First-principles data

- CaCo2O6 (P-31m): optB86b-vdW theoretical band-gap energy 0.00 eV
- CdBeSe2 (I-42d): hybrid DFT (HSE06) theoretical band-gap energy 2.79 eV
- AgSc$_2$In (P4/mmm), in the unit cell of MgSc$_2$In: DFT (r2SCAN) theoretical band-gap energy 0.00 eV
- orthorhombic NiGe (Pnma), -3% biaxial strain in the (001) plane, other dimensions held: hybrid DFT (HSE06) theoretical band-gap energy 0.00 eV
- β-gallia (C2/m), -4.5% biaxial (001) strain at constant perpendicular cell length: hybrid DFT (HSE06) theoretical band-gap energy 4.82 eV [experimental value: unstrained Ga2O3 (C2/m): band gap = 4.9 eV (direct)]
- PdCu$_2$ (Fd$\bar{3}$m): AM05 theoretical band-gap energy 0.00 eV
- CoAu2In2 (P3m1): hybrid DFT (HSE06) theoretical band-gap energy 0.00 eV
- lanthanum yttriate (P$\bar{6}$m2): hybrid DFT (HSE06) theoretical band-gap energy 3.17 eV
- zincblende zinc(II) sulfide: hybrid DFT (HSE06) theoretical band-gap energy 3.23 eV [experimental value: band gap = 3.6 eV (β, 0 K)]
- SrMnF6 (R-3m): QSGW theoretical band-gap energy 8.50 eV
- Pb$_2$TeBr$_2$ (R$\bar{3}$m): hybrid DFT (HSE06) theoretical band-gap energy 2.28 eV
- Mg$_2$Hg$_4$Se$_5$Te (P3m1), in the unit cell of Mg$_2$Cd$_4$Se$_5$Te: DFT (PBEsol) theoretical band-gap energy 0.00 eV
- In$_2$Al$_2$N$_3$As (C2): DFT (PBEsol) (remark: doubtful: the gap is so narrow that the bands may be crossed or inverted) theoretical band-gap energy 0.03 eV
- ordered TiS$_{0.5}$Se$_{1.5}$ (P$\bar{1}$): rVV10 theoretical band-gap energy 0.00 eV
- MgHf$_2$C (P6$_3$/mmc): DFT (LDA) theoretical band-gap energy 0.00 eV
- NbSe$_2$I$_2$ (C2/m): r2SCAN+D3(BJ)-ATM+SOC theoretical band-gap energy 1.17 eV
- ordered ZnS₀.₂₅Se₀.₂₅Te₀.₅ (R3m, rhombohedral): HISS theoretical band-gap energy 1.74 eV
- NSe (C2/c), at 1 GPa: MS1 theoretical band-gap energy 2.03 eV
- ordered CdS$_{0.2}$Te$_{0.8}$ (I$\bar{4}$): SG4 theoretical band-gap energy 0.72 eV
- Ca$_2$AgAuP$_2$ (C2/m): hybrid DFT (HSE06) (remark: doubtful) theoretical band-gap energy 0.26 eV
- Ta6O (C2/m), -1.2% biaxial strain in the (001) plane: HSE12s+SOC theoretical band-gap energy 0.00 eV
- Co$_7$Au (Fm$\bar{3}$m): hybrid DFT (HSE06) theoretical band-gap energy 0.00 eV
- Zn$_2$SnSiSbP$_3$ (P1): evGW0@r2SCAN theoretical band-gap energy 1.56 eV
- Ba4BiAsO8 (Cmmm), -0.75% uniaxial strain along [100]: HISS+SOC theoretical band-gap energy 3.06 eV